crystal, system, theory, remark, "principal value of the isotropic elastic dipole tensor, P (positive = expansive) [eV]"
ferrite (iron), substitutional niobium impurity, GGA-PBEsol, the same calculation in RPBE missed its lab check, 10.3